Simulation summary

We ran r2SCAN+rVV10 on a surface O atom (bonded to H and Si, and to Hf of the adsorbate; level with the adsorbate-free surface's top heavy atom) beside the adsorbed product of the step O-H* + Hf(NEt2)4 → O-Hf(NEt2)3* + HNEt2 on (101) face of alpha-cristobalite SiO2 carrying 4.9 hydroxyls per square nanometre as single silanols (coverage 0.61 per nm²) (remark: the product may have lower forms) and found that its bond length O-H is 0.97 Å, its bond length O-Si is 1.65 Å and its bond length O-Hf (to the adsorbate) is 2.52 Å. When a surface O atom (bonded to H and 2 Al; donating an H bond to O; 2.4 Å below the adsorbate-free surface's top heavy atom) beside adsorbed atomic O on am-Al2O3 with a surface OH concentration of 7.2 per nm² (coverage 0.90 per nm²) is calculated with r2SCAN+rVV10 (remark: one small patch, and a learned potential made the glass; the surface is metastable, as it has a lower form; at best metastable, as a reacted form is lower; a bond of the surface opens), the bond length O-H is 1.04 Å, the shortest bond length O-Al is 1.78 Å, the longest bond length O-Al is 1.80 Å and the hydrogen-bond length from H to its acceptor (donated to O) is 1.44 Å.